| compound | space group | system | functional | V/N [Å^3/atom] |
|---|---|---|---|---|
| ordered Mg₀.₈Zn₀.₂S | #160 | -1.5% axial strain in the [11-20] direction | r²SCAN | 21.8 |